Relaxed structures from a DFT study of interstitial O near the interface of amorphous HfO2 on amorphous InGaZnO4

They can include metastable forms and reference structures, such as a clean host or a free molecule. Learned potentials proposed many of the starting structures, and made any amorphous part.

A periodic cell (Ga20Hf40In20O161Zn20, charge -2), relaxed in HSE06:
261
Lattice="11 0 0 0 11 0 0 0 26.3517" pbc="T T T"
O 7.964 1.14 0.027
O 6.093 8.456 0.055
O 4.359 5.808 0.308
In 1.715 9.38 0.261
O 5.233 0.129 0.47
O 3.458 8.373 0.6
Ga 0.869 4.343 0.71
O 10.354 5.603 0.749
In 9.673 2.087 0.947
Zn 5.267 2.061 1.057
O 0.183 7.999 1.13
O 7.244 5.462 1.537
O 7.685 9.865 1.495
Zn 6.938 7.494 1.551
O 0.719 2.782 1.912
O 1.788 5.438 1.911
In 9.701 9.518 1.889
In 4.866 9.658 1.86
O 0.772 10.325 1.894
In 1.954 1.065 1.981
Ga 9.035 5.53 2.125
In 3.607 6.644 2.052
Zn 7.312 0.645 2.159
O 3.7 2.14 2.267
O 8.746 7.457 2.264
O 6.68 2.493 2.402
Ga 0.683 6.825 2.491
O 9.296 3.702 2.58
O 9.289 0.899 2.681
O 5.318 7.822 2.713
Zn 6.274 4.306 2.796
O 3.247 10.494 2.885
O 2.061 7.865 3.058
Zn 3.354 3.736 3.248
O 4.679 5.221 3.228
O 5.912 10.88 3.453
O 10.45 5.965 3.574
Ga 1.709 9.624 3.595
In 0.161 3.866 3.731
Zn 4.291 0.994 3.942
Zn 8.274 2.524 3.87
O 10.211 9.237 3.922
O 1.248 0.554 4.17
O 7.593 5.803 4.44
In 9.017 7.517 4.483
In 10.215 0.31 4.597
O 1.972 4.123 4.555
In 5.645 6.941 4.598
O 4.449 3.038 4.852
O 7.159 8.45 4.895
Ga 6.878 10.232 4.875
O 3.574 6.668 5.114
O 8.267 0.472 5.237
O 10.308 2.617 5.153
O 7.246 3.023 5.387
O 1.88 9.246 5.444
In 3.612 4.694 5.777
O 3.938 0.622 5.868
Ga 7.261 4.738 5.925
Zn 5.441 2.125 6.125
In 1.9 0.395 6.218
Ga 2.919 7.938 6.223
O 5.651 5.565 6.353
O 9.83 7.429 6.441
O 6.252 10.864 6.469
O 10.866 10.674 6.558
O 4.62 8.519 6.721
Zn 0.285 8.718 6.784
Ga 10.632 3.017 6.918
Ga 7.747 0.958 7.029
Ga 4.648 10.314 7.259
O 0.015 4.726 7.476
O 8.252 4.924 7.498
O 1.714 7.396 7.503
Ga 9.706 6.058 7.612
O 0.955 1.869 7.651
O 9.179 2.165 7.743
Zn 5.463 7.032 7.675
O 6.408 2.152 7.786
O 3.148 4.418 7.754
O 2.868 10.466 7.838
Zn 1.653 5.594 8.196
O 8.398 10.705 8.269
In 10.353 0.395 8.504
O 7.086 7.338 8.677
In 7.756 3.395 8.91
O 0.44 9.528 8.93
O 5.472 10.385 8.995
Zn 2.028 2.206 9.184
In 7.327 9.272 9.198
Ga 4.173 4.497 9.341
O 4.454 6.407 9.266
Zn 5.476 1.317 9.446
O 10.152 6.65 9.363
Ga 2.232 9.866 9.409
O 3.916 2.629 9.616
O 6.051 4.461 10.048
Ga 10.731 8.321 10.112
O 3.53 8.824 10.148
O 2.356 5.378 10.223
O 7.138 1.929 10.312
O 2.14 0.407 10.376
O 10.06 0.989 10.47
In 6.278 6.6 10.501
O 8.914 3.941 10.627
Ga 3.106 7.082 10.603
O 9.122 9.055 10.623
Ga 9.552 5.652 10.802
O 1.342 2.717 10.976
O 1.259 7.888 11.074
O 6.399 8.78 11.082
Ga 4.827 9.833 11.099
In 8.271 0.6 11.344
O 5.06 0.636 11.379
Zn 0.62 0.643 11.592
In 3.39 1.795 11.592
O 8.101 6.413 11.62
Zn 6.749 3.335 11.688
Ga 1.673 4.355 11.694
O 10.928 5.147 11.916
O 4.536 6.7 11.907
O 3.482 3.864 12.189
In 9.789 3.199 12.451
In 8.485 8.439 12.528
O 0.238 9.968 12.58
O 4.172 9.397 12.802
O 7.899 2.139 12.898
Ga 4.46 5.178 12.894
Ga 0.981 8.331 12.941
O 8.056 10.503 13.042
O 10.753 1.591 13.248
O 6.174 4.49 13.184
O 10.321 7.474 13.335
O 2.63 1.025 13.357
O 1.956 6.714 13.431
Zn 5.458 8.211 13.45
O 1.179 3.941 13.611
Zn 7.724 5.788 13.698
O 7.169 7.62 13.844
Zn 10.215 10.73 13.945
O 9.357 4.591 13.989
Hf 0.181 5.732 14.102
Zn 3.24 10.32 14.153
Hf 1.418 2.135 14.47
Hf 7.401 0.982 14.621
O 4.233 5.516 14.716
O 1.801 8.861 14.738
O 5.64 2.268 15.099
Hf 2.951 7.153 15.239
O 4.685 8.205 15.319
Hf 5.652 4.249 15.404
O 8.937 10.894 15.4
O 0.658 0.333 15.514
O 8.428 2.371 15.703
O 7.326 5.215 15.68
O 6.062 10.842 15.717
O 1.625 5.681 15.806
O 2.872 2.623 15.857
O 0.096 2.808 15.945
O 10.181 6.025 15.895
O 3.329 10.74 16.059
Hf 9.174 4.28 16.181
Hf 4.514 1.261 16.537
Hf 9.993 1.17 16.552
Hf 5.827 9.042 16.747
Hf 1.309 9.759 16.705
O 7.511 8.066 16.916
O 2.392 7.872 17.121
O 10.794 8.279 17.11
O 5.381 4.314 17.341
Hf 0.587 6.432 17.417
Hf 1.763 3.372 17.475
O 10.883 4.365 17.641
O 10.49 10.624 17.794
O 8.306 4.624 17.945
O 5.1 7.434 17.907
O 5.864 1.505 18.033
Hf 6.751 6.125 18.131
Hf 9.038 8.778 18.116
O 9.333 1.983 18.277
O 3.476 2.296 18.259
O 2.249 10.293 18.348
O 2.104 5.174 18.529
O 5.103 9.96 18.479
O 7.963 10.424 18.538
O 1.034 2.023 18.673
Hf 3.551 8.538 19
Hf 5.233 3.241 19.152
O 8.137 7.206 19.178
Hf 9.842 3.762 19.279
O 10.6 6.184 19.292
Hf 9.702 0.416 19.626
Hf 6.333 0.283 19.725
Hf 2.57 0.872 19.684
O 5.846 5.325 19.681
O 1.68 7.81 19.677
O 9.987 9.039 19.937
O 6.856 2.553 20.175
Hf 1.384 5.802 20.346
O 4.58 1.309 20.359
O 8.647 4.78 20.484
O 0.556 0.192 20.597
O 4.272 7.629 20.631
O 3.033 9.965 20.593
O 9.757 2.196 20.708
O 0.416 4.079 20.712
O 4.177 3.863 20.773
O 8.125 0.206 20.894
Hf 9.268 6.675 20.883
Hf 0.802 9.155 21.017
O 2.291 2.031 21.381
O 6.016 9.948 21.404
Hf 4.677 5.76 21.571
Hf 7.554 3.607 21.745
O 0.163 7.061 21.71
O 7.96 7.854 21.832
Hf 0.398 2.272 21.872
O 2.553 5.969 21.947
O 6.518 5.264 22.248
Hf 4.212 9.277 22.234
Hf 4.154 2.369 22.312
Hf 7.936 9.799 22.358
O 10.107 9.578 22.542
O 2.091 8.737 22.571
O 4.089 0.279 22.828
O 8.947 5.61 22.795
O 6.205 2.484 22.888
O 5.104 7.443 23.043
O 8.823 2.874 23.153
O 4.162 4.319 23.184
O 0.62 0.848 23.436
Hf 1.547 7.011 23.415
O 0.463 3.429 23.509
Hf 7.268 6.774 23.532
O 8.554 0.154 23.969
O 7.262 8.831 24.063
O 3.274 2.141 24.276
Hf 9.73 4.446 24.296
O 4.005 9.331 24.447
Hf 10.43 10.427 24.36
Hf 7.436 1.983 24.512
O 0.107 6.066 24.525
O 6.159 0.372 24.58
O 2.97 6.408 24.629
O 5.914 5.917 24.828
Hf 4.164 0.288 24.872
O 0.65 8.668 24.886
Hf 1.226 2.072 24.999
Hf 3.971 4.404 25.152
O 8.526 6.46 25.159
Hf 4.607 7.488 25.267
O 8.172 3.71 25.388
O 5.489 3.164 25.813
Hf 10.181 7.302 25.827
Hf 7.302 10.072 25.787
O 10.856 0.767 25.901
O 10.71 3.317 25.894
O 9.318 9.277 25.854
O 2.229 3.735 25.953
O 2.427 0.422 26.123
Zn 6.784 4.799 26.161

A periodic cell (Ga20Hf40In20O161Zn20, charge +2), relaxed in HSE06:
261
Lattice="11 0 0 0 11 0 0 0 26.3517" pbc="T T T"
O 7.904 1.179 0.105
O 6.085 8.381 0.081
In 1.723 9.351 0.18
O 4.344 5.768 0.448
O 5.114 0.104 0.475
Ga 0.831 4.348 0.643
O 3.428 8.318 0.68
Zn 5.125 2.015 0.928
In 9.688 2.081 0.913
O 10.363 5.625 0.914
O 0.116 8.042 1.142
Zn 6.915 7.305 1.514
O 7.179 5.297 1.691
In 5.023 9.475 1.679
O 7.387 9.922 1.652
O 0.655 2.829 1.948
O 1.802 5.349 1.913
In 9.565 9.523 1.864
O 1.006 10.232 1.941
Zn 7.398 0.794 2.006
In 1.836 1.07 1.99
O 3.547 2.174 2.167
Ga 8.967 5.464 2.235
In 3.588 6.638 2.198
O 8.694 7.458 2.3
Ga 0.563 6.721 2.376
O 9.39 0.668 2.573
O 6.275 2.221 2.628
O 9.135 3.572 2.679
Zn 2.891 3.874 2.813
O 5.364 7.687 2.758
Zn 6.26 4.203 3.036
O 1.905 7.693 3.134
O 3.43 10.088 3.108
O 4.496 4.804 3.487
O 10.384 5.889 3.591
Ga 1.455 9.426 3.628
Zn 4.665 1.745 3.718
O 5.435 10.775 3.714
In 0.077 3.847 3.771
O 10.367 9.247 3.883
O 1.275 0.638 4.109
Zn 8.294 2.563 4.196
O 4.242 10.163 4.247
O 1.945 4.03 4.521
O 7.628 5.994 4.534
In 9.097 7.567 4.509
In 10.229 0.334 4.585
In 5.748 7.202 4.754
O 3.662 6.808 4.936
O 7.276 8.666 4.919
Ga 6.851 10.379 4.979
O 6.763 3.343 5.087
O 8.164 0.693 5.194
O 10.158 2.639 5.178
O 3.797 1.985 5.409
O 1.974 9.366 5.439
In 3.604 4.784 5.537
In 2.081 0.644 6.049
Ga 7.242 4.89 5.964
Ga 2.992 7.988 6.132
Zn 5.376 2.252 6.322
O 5.619 5.662 6.323
O 6 0.125 6.413
O 9.915 7.492 6.435
O 10.956 10.754 6.466
O 4.748 8.483 6.703
Zn 0.387 8.778 6.782
Ga 10.652 3.043 6.947
Ga 7.753 0.986 7.147
O 0.086 4.759 7.39
O 8.349 4.903 7.424
O 1.828 7.407 7.4
O 1.04 1.925 7.543
Ga 4.881 10.125 7.516
O 3.307 4.493 7.56
Ga 9.789 6.095 7.588
O 3.141 10.723 7.651
O 9.214 2.162 7.76
O 6.533 2.277 7.774
Zn 5.535 6.991 7.758
O 8.47 10.559 8.036
Zn 1.759 5.593 8.111
In 10.408 0.362 8.42
O 7.176 7.306 8.698
O 0.598 9.52 8.801
In 7.834 3.488 8.99
Zn 2.04 2.262 9.143
O 5.763 10.428 9.06
Ga 2.372 9.999 9.232
Ga 4.205 4.536 9.276
O 4.508 6.43 9.271
O 10.266 6.669 9.321
In 7.568 9.203 9.299
Zn 5.522 1.393 9.523
O 3.955 2.681 9.535
O 6.118 4.484 10.023
O 3.644 8.914 9.968
O 2.4 5.394 10.099
Ga 10.908 8.33 10.065
O 2.147 0.474 10.237
O 7.207 1.962 10.317
O 10.116 0.891 10.366
Ga 3.155 7.143 10.541
O 9.071 3.967 10.608
In 6.329 6.604 10.565
O 9.285 9.017 10.596
Ga 9.638 5.706 10.793
O 1.373 2.757 10.923
O 1.405 7.915 11.059
O 6.473 8.78 11.092
Ga 4.903 9.84 11.117
O 5.017 0.669 11.326
In 8.385 0.699 11.402
Zn 0.66 0.613 11.552
In 3.368 1.856 11.57
Ga 1.697 4.41 11.628
O 8.18 6.442 11.605
Zn 6.755 3.347 11.739
O 0.013 5.239 11.909
O 4.537 6.739 11.866
O 3.482 3.927 12.144
In 9.87 3.27 12.504
In 8.592 8.452 12.547
O 0.293 9.956 12.559
O 4.211 9.404 12.781
O 7.94 2.188 12.909
Ga 4.446 5.237 12.893
Ga 1.054 8.332 12.957
O 8.107 10.512 13.014
O 10.765 1.564 13.17
O 6.171 4.544 13.162
O 2.616 1.018 13.302
O 2.009 6.709 13.447
O 10.389 7.496 13.35
Zn 5.521 8.275 13.5
O 1.14 3.912 13.582
Zn 7.746 5.814 13.731
O 7.225 7.647 13.825
O 9.38 4.636 13.996
Zn 10.275 10.724 13.951
Hf 0.228 5.742 14.128
Zn 3.256 10.33 14.14
Hf 1.421 2.119 14.463
Hf 7.424 0.985 14.637
O 4.248 5.528 14.717
O 1.839 8.862 14.744
O 5.654 2.273 15.081
Hf 2.985 7.152 15.266
O 4.714 8.22 15.329
Hf 5.662 4.251 15.402
O 8.962 10.901 15.392
O 0.658 0.321 15.51
O 8.438 2.375 15.717
O 7.335 5.212 15.687
O 6.084 10.845 15.725
O 2.869 2.619 15.836
O 1.641 5.679 15.82
O 0.099 2.799 15.932
O 10.198 6.026 15.912
O 3.338 10.746 16.049
Hf 9.178 4.288 16.199
Hf 4.517 1.267 16.517
Hf 10 1.169 16.572
Hf 1.31 9.741 16.706
Hf 5.838 9.052 16.774
O 7.514 8.064 16.936
O 2.401 7.866 17.138
O 10.805 8.271 17.139
O 5.381 4.308 17.341
Hf 0.592 6.417 17.433
Hf 1.752 3.353 17.468
O 10.876 4.347 17.647
O 10.465 10.611 17.827
O 5.09 7.424 17.919
O 5.839 1.483 18.039
O 8.306 4.638 17.974
Hf 6.735 6.117 18.15
Hf 9.039 8.766 18.134
O 3.462 2.288 18.25
O 9.327 2.001 18.287
O 2.252 10.261 18.352
O 2.096 5.148 18.545
O 5.09 9.935 18.518
O 7.954 10.411 18.573
O 1.03 1.979 18.653
Hf 3.54 8.507 19
Hf 5.199 3.226 19.134
O 8.111 7.199 19.199
Hf 9.817 3.804 19.299
O 10.586 6.13 19.324
Hf 9.65 0.442 19.627
Hf 6.296 0.262 19.732
Hf 2.545 0.85 19.663
O 5.839 5.295 19.709
O 1.667 7.772 19.69
O 9.97 8.908 19.994
O 6.819 2.526 20.162
O 4.543 1.287 20.367
Hf 1.371 5.762 20.355
O 0.492 0.171 20.613
O 8.657 4.81 20.577
O 2.966 9.923 20.619
O 9.7 2.212 20.72
O 0.423 4.031 20.726
O 4.255 7.611 20.666
O 4.153 3.843 20.782
O 8.091 0.193 20.923
Hf 9.244 6.746 20.896
Hf 0.807 9.124 21.013
O 2.261 1.986 21.384
O 5.967 9.936 21.436
Hf 4.663 5.729 21.573
Hf 7.494 3.587 21.703
Hf 0.366 2.235 21.842
O 0.151 7.034 21.75
O 7.875 7.854 21.877
O 2.531 5.939 21.981
Hf 4.17 9.229 22.23
Hf 4.11 2.342 22.29
O 6.495 5.248 22.293
Hf 7.876 9.8 22.378
O 2.052 8.692 22.619
O 10.013 9.575 22.606
O 4.033 0.233 22.831
O 6.156 2.459 22.893
O 8.928 5.706 22.912
O 5.068 7.419 23.107
O 8.741 2.884 23.152
O 4.131 4.293 23.199
Hf 1.5 6.956 23.412
O 0.566 0.822 23.465
O 0.42 3.395 23.505
Hf 7.213 6.769 23.573
O 8.481 0.17 24.065
O 7.228 8.841 24.124
Hf 9.707 4.406 24.247
O 3.238 2.125 24.28
Hf 10.37 10.443 24.371
Hf 7.348 2.027 24.51
O 3.93 9.283 24.52
O 6.099 0.382 24.622
O 0.064 6.04 24.626
O 2.919 6.348 24.7
Hf 4.093 0.256 24.84
O 5.833 5.854 24.882
O 0.537 8.676 24.908
Hf 1.214 2.062 24.984
Hf 3.968 4.389 25.149
O 8.397 6.519 25.328
Hf 4.531 7.43 25.294
O 8.178 3.706 25.424
O 5.517 3.132 25.789
Hf 7.235 10.082 25.777
O 10.691 3.342 25.895
Hf 10.105 7.304 25.862
O 10.848 0.782 25.966
O 2.232 3.696 25.988
O 9.234 9.345 26.022
O 2.383 0.406 26.115
Zn 6.79 4.796 26.2
